Computed values

RPBE predicts that diffusion of the pair of substitutional P and a vacancy on Ru sites along the Σ7 (321)[-111] symmetric tilt grain boundary in CsCl-type RuAl (remark: not checked against measurements; the defect's lowest form includes an antisite, and might come apart) has a segregation energy from the same defect in bulk RuAl (negative if bound) of -2.52 eV.